DFT results

Task: estimate the PBEsol+D3(BJ) result for C_Ge⁰ (next to 2 Ge and 2 Si) in Ge3Si2C3 (Fmm2, orthorhombic) (40-atom supercell, referenced to the pure elements) (remark: doubtful: it includes the strain energy of another functional's geometry).
Answer: E_form -0.8 eV

Q: What does DFT-r2SCAN give for Hf4ZrAl (P-6, hexagonal)?
A: The D_calc is 10.83 g/cm³, the mean nearest-neighbor separation is 3.045 Å, the lattice parameter along the a axis is 5.442 Å, the c is 4.973 Å, the mean nearest-neighbour (NN) distance of hafnium for a coordination number of 12 is 3.112 Å and the mean nearest-neighbour (NN) distance of zirconium for a coordination number of 12 is 3.128 Å.

Q: What does DFT-HSE06 give for AlGa5N5P (P1, triclinic)?
A: The volume is 12 Å^3/atom.

Q: What does DFT-r2SCAN give for the (010) surface of TlFeBr3 (Pnma) (3.8 Å film)?
A: The calculated energy band gap is 0.8 eV.

Task: estimate the DFT-r2SCAN result for the (11-20) surface of HgZnO2 (R-3m) (9.6 Å film).
Answer: surface formation energy 0.5 J/m²

Task: estimate the r²SCAN+D3(BJ)-ATM+SOC result for Si_Ga in Y2IrGa3 (P6_3/mmc, hexagonal) (substitution level 1/18) (remark: doubtful: it includes the strain energy of another functional's geometry).
Answer: ΔE_sub 0.3 eV

Task: estimate the DFT-HSE06 result for a (11-20)-oriented NbPtGe surface (P-6m2, hexagonal) (6.5 Å thick) (remark: doubtful: it includes the strain energy of another functional's geometry).
Answer: surface formation energy 1.8 J/m²

Q: What does DFT-PBEsol give for a (101)-oriented Sc3GeN surface (P4/mbm, tetragonal) (5.3 Å thick)?
A: The work function is 2.9 eV.

Q: What does r²SCAN+D3(BJ)-ATM give for V_Se⁰ (site 3 of 3) in ordered HfSe1.5Te0.5 (P2/m, monoclinic) (24-atom supercell, referenced to the pure elements)?
A: The E_form is 4.3 eV.

Task: estimate the DFT-r2SCAN result for a (100)-oriented Ag8Al surface (I4/mmm, tetragonal) (12.8 Å thick).
Answer: mean nearest-neighbor separation 2.815 Å, distance between the top and bottom atomic planes of the slab 11.33 Å and min. internuclear distance 2.779 Å

Task: estimate the DFT-HSE06 result for Y_Cu⁰ in YNiCu (Pmma, orthorhombic) (periodic cell with 24 atoms).
Answer: mean density of states in a window of roughly ±0.4 eV centred on E_F 0.493 states/eV per atom

Task: estimate the BEEF-vdW result for Sn_Ga in Hf3Co3Ga (Cmcm, orthorhombic) (substitution level 1/6) (remark: doubtful: it includes the strain energy of another functional's geometry).
Answer: ΔE_sub 0.8 eV

Q: What does DFT (LDA) give for RuAg2S2F4 (C2/m, monoclinic)?
A: The net magnetic moment μ is 0.1 μ_B/atom.

Task: estimate the DFT-r2SCAN result for Ag_Ca in CaLa2HfO6 (P2_1/c, monoclinic) (substitution level 1/4).
Answer: cell spin magnetic moment 1 μ_B and maximum local spin moment 0.454 μ_B

Q: What does r²SCAN+D3(BJ)-ATM give for rubidium incorporated on the potassium sublattice (site 2 of 3) in F3K3O3W (R3) (substituted fraction x = 1/12)?
A: The ΔE_sub is 0.2 eV.

Task: estimate the DFT-r2SCAN result for Cd3S2Se (Fdd2, orthorhombic).
Answer: lattice parameter along the a axis 8.432 Å, b lattice parameter 25.30 Å and c 11.92 Å

Q: What does HSEsol give for a (110)-oriented OsAl surface (Pm-3m, cubic) (6.4 Å thick)?
A: The work function is 4.9 eV.

Task: estimate the DFT-PBEsol result for Y substituting for Ca (8-fold site) in Ca2Ir2GaSi (P4mm) (1 in 8).
Answer: ΔE_sub -0.4 eV

Task: estimate the DFT-PBEsol result for ordered NaInAs0.75P0.25 (P1, triclinic).
Answer: polycrystalline shear wave velocity 1.787 km/s and Debye temperature from elastic wave velocities 200.5 K

Q: What does DFT-HSE06 give for Cd2HgSe2Te (Cm, monoclinic)?
A: The volume is 31 Å^3/atom.

Q: What does DFT-PBEsol give for a (101)-oriented silver cadmium iodide surface (I-42m, tetragonal) (11.3 Å thick)?
A: The calculated smallest valence-to-conduction band gap at the same k-point is 2.134 eV.

Task: estimate the r²SCAN+D3(BJ) result for a sheet of TaMo2S6 (Cm) (1 layer).
Answer: mean nearest-neighbor separation 2.412 Å, thickness between the outermost atoms 3.111 Å, lattice parameter along the a axis 3.242 Å and b lattice parameter 16.84 Å

Task: estimate the HISS result for the (110) surface of Fe4Rh5Zn (P4/mmm) (8.4 Å film).
Answer: net magnetic moment μ 1.9 μ_B/atom

Q: What does DFT-PBEsol give for a (11-20)-oriented ordered CdS0.2Se0.2Te0.6 surface (R3m, rhombohedral) (4.4 Å thick)?
A: The conduction band minimum below the vacuum level is 3.6 eV.

Task: estimate the PBEsol+D3(BJ) result for a (010)-oriented ordered Mg0.5Zn0.5Te surface (Pna2_1, orthorhombic) (13.3 Å thick).
Answer: ionization energy 5.5 eV

Task: estimate the Stillinger-Weber (force field) result for Zn3CdHg6S4Te6 (Pm).
Answer: volume 28 Å^3/atom

Task: estimate the rMS-RPBEl result for As_O in iron(II) molybdate (F-43m, cubic) (substitution level 1/16).
Answer: mean density of states in a window of roughly ±0.4 eV centred on E_F 0.293 states/eV per atom, spin polarization near the Fermi level -93.70 %, cell spin magnetic moment 17 μ_B and maximum local spin moment 3.656 μ_B

Task: estimate the v2-sregTM result for a neutral Pd vacancy (next to 10 Pd and 2 Ta) in TaPd7 (C2/m) (32-atom cell).
Answer: mean density of states in a window of roughly ±0.4 eV centred on E_F 0.577 states/eV per atom

Q: What does DFT-r2SCAN give for Mn_As⁰ in RbMnAs (P4/nmm, tetragonal) (24-atom supercell, referenced to the pure elements) (remark: doubtful: it includes the strain energy of another functional's geometry)?
A: The E_form is 5.3 eV.

Q: What does DFT-HSE06 give for the (010) surface of HgZn2S3 (Fdd2) (11.7 Å film)?
A: The calculated smallest valence-to-conduction band gap at the same k-point is 2.548 eV.

Task: estimate the DFT-r2SCAN result for Mg3Pd4Sb (R-3m, rhombohedral).
Answer: lattice parameter along the a axis 4.524 Å and c 22.17 Å

Q: What does DFT-HSE06 give for a (11-20)-oriented AlBN2 surface (R3m, rhombohedral) (4.3 Å thick)?
A: The conduction band minimum below the vacuum level is 3.2 eV.